[GGA-PBEsol] Al3Cu (Cmmm): density of states within about 0.2 eV of the Fermi level = 0.349 states/eV per atom, mean Fermi velocity = 10.36 10⁵ m/s, shear modulus (Hill average) = 43.65 GPa, Young's modulus (Hill average) = 114.3 GPa, Poisson's ratio (Hill average) = 0.310, longitudinal speed of sound in a polycrystal = 6.239 km/s